DFT results

InGaAlAs3 (11-20) (#156), 6.2 Å film | HSE06 | IP 5.50 eV
rucklidgeite (PbBi2Te4), ultrathin sheet, 1 layer | rev-vdW-DF2 | IP 5.59 eV
Pb4SnS2Te3 (11-20) (#166), 4.4 Å film | r2SCAN | IP 4.91 eV
AlAs (001) (#205), 3.5 Å film | r2SCAN | IP 5.86 eV [measured: AlAs (F-43m): ionisation energy = 6 eV]
OsSe2 (Pa-3), (001) surface, 5.9 Å film | PBEsol | IP 4.81 eV
Ta2O5, (010)-oriented film, about 13 Å thick | PBE | IP 5.49 eV
Pb5Se4Te (110) (#12), 8.2 Å film | PBEsol | IP 4.68 eV
α-quartz SiO2 (0001) (#154), 5.5 Å film | HSE06@PBE | IP 9.64 eV [measured: SiO2 (amorphous): ionisation energy = 9.4 eV]
KNa2SbS4 (001) (#121), 7.8 Å film | r2SCAN | IP 6.52 eV
LiGaO2 (110) (#123), 8.5 Å film | RPBE+D3 | IP 5.55 eV
SiGe5 (I-4m2), (100) surface, 4.0 Å film, hydrogen-capped | LDA | IP 4.64 eV
vacancy-ordered double perovskite Cs2TeCl6 (111), 18.1 Å film | optB88-vdW | IP 6.29 eV
Bi2InSbTe6, ultrathin sheet | PBE (remark: doubtful) | IP 5.26 eV
NbOI2 (#5), ultrathin sheet, 3 layers | LDA (remark: doubtful) | IP 5.11 eV
Ge2Si3C3Sn2 (11-20) (#160), 3.6 Å film | PBE | IP 4.79 eV
Hg2SeTe (11-20) (#156), 4.4 Å film | RPBE+D3(BJ) | IP 5.07 eV